Compound  Space group  Case  Theory  Remark  Isotropic ⁷³Ge hyperfine coupling a [MHz]  Axial ⁷³Ge hyperfine coupling b (A∥ = a + 2b) [MHz]
zinc-blende SiGe  F4̄3m, cubic  Feᵢ, an ordered alloy, charge 0, spin 1, about Td symmetry, nucleus: Ge with 4 Si at 2.40 Å, 4.8 Å from the atom with the most spin, mean of 4 alike  DD-PBE0 on HSE06 geometries  the isotropic part lacks core polarization  3.60  -0.09